B1WC predicts that a substitutional Lu impurity at the Ag site (LuAg) in tetragonal AIS (Lu doping level: 25%) (remark: doubtful) has a net spin magnetization integrated over the cell of 0.001 μ_B.

DFT-r2SCAN predicts that a substitutional Sc impurity at the Ti site (ScTi) in tetragonal dizinc titanate (substitution level 1/4) has a net spin magnetization integrated over the cell of 1 μ_B and a largest on-site spin moment of 0.123 μ_B.

HSE12s gives a substitutional Pd impurity at the Ru site (PdRu) in Ru2Co intermetallic (P-3m1) (substitution level 1/18) (remark: doubtful) a net spin magnetization integrated over the cell of 33.33 μ_B.

DFT-PBEsol predicts that Zn substituting for Li (site 1 of 2) in Li2PbGeCl6 (R3) (1 in 6) has a net spin magnetization integrated over the cell of 1 μ_B and a largest on-site spin moment of 0.296 μ_B.

DFT-PBEsol gives a substitutional Pb impurity at the vanadium site (Pb_V) in cubic hafnium vanadate (Pa-3) (substitution level 1/8) a net spin magnetization integrated over the cell of 1 μ_B and a largest on-site spin moment of 0.077 μ_B.

TASK predicts that a substitutional P impurity at the Se site (PSe) (next to 4 Cd) in beryllium cadmium selenide (BeCd4Se5) (I-4) (substitution level 1/15) (remark: doubtful: the moment doesn't fit the electron count, so bands are partly filled on this k-mesh) has a net spin magnetization integrated over the cell of 0.787 μ_B and a largest on-site spin moment of 0.146 μ_B.

r2SCAN+rVV10 predicts that Se substituting for Nb in fergusonite LaNbO4 (C2/c) (1 in 4) has a net spin magnetization integrated over the cell of 1 μ_B and a largest on-site spin moment of 0.275 μ_B.

DFT-r2SCAN predicts that Cu substituting for Cd (site 2 of 2) in BeCd3O4 (Pmn21) (1 in 12) has a net spin magnetization integrated over the cell of 1 μ_B and a largest on-site spin moment of 0.661 μ_B.